crystal  case  method  remark  axial ⁹¹Zr hyperfine coupling b (A∥ = a + 2b) [MHz]
baddeleyite (zirconium oxide)  tungsten substituting for zirconium (W_Zr), charge +1, spin 1/2, about C1 symmetry, nucleus: Zr with 7 O at 2.05 to 2.27 Å, 3.44 Å from the atom with the most spin  PBEsol on HSE06 geometries  hardly checked against measurements for such a metal; the isotropic part lacks core polarization  -1.30